When Sn substituting for P in MoPO5 (P4/n) (1 in 4) is calculated with revPBE, the total spin magnetic moment of the cell is 3 μB and the maximum spin magnetic moment on a single atom is 0.583 μB. We ran PBE on a neutral Si vacancy (site 2 of 2) in HfZrSi2O8 (I-4) (60-atom cell) and found that its total spin magnetic moment of the cell is 4 μB and its maximum spin magnetic moment on a single atom is 0.635 μB. We ran PBE on N_O (3-fold site) in ZrO2 (Pnma) (N doping level: 6.25%) and found that its total spin magnetic moment of the cell is 1 μB and its maximum spin magnetic moment on a single atom is 0.658 μB. When a neutral Al vacancy (site 2 of 5) in LiCuAl10O16 (P2/m) (28-atom cell) is calculated with r2SCAN, the total spin magnetic moment of the cell is 3 μB and the maximum spin magnetic moment on a single atom is 1.012 μB. We ran PBEsol on Cu_Zn (site 2 of 2) in CdZn3O4 (Amm2) (Cu doping level: 16.7%) and found that its total spin magnetic moment of the cell is 1.01 μB and its maximum spin magnetic moment on a single atom is 0.560 μB. We ran r2SCAN on V_Zn^× in Mg3Zn2O5 (R-3m) (simulation box of 40 atoms) and found that its total spin magnetic moment of the cell is 2 μB and its maximum spin magnetic moment on a single atom is 0.214 μB. We ran r2SCAN on a neutral Al vacancy in YAlO3 (R32) (40-atom cell) and found that its total spin magnetic moment of the cell is 3 μB and its maximum spin magnetic moment on a single atom is 0.430 μB. When V_Zn^× (site 1 of 2) in HgZn2S3 (P63mc) (simulation box of 36 atoms) is calculated with LDA (remark: doubtful), the total spin magnetic moment of the cell is 0.469 μB and the maximum spin magnetic moment on a single atom is 0.092 μB.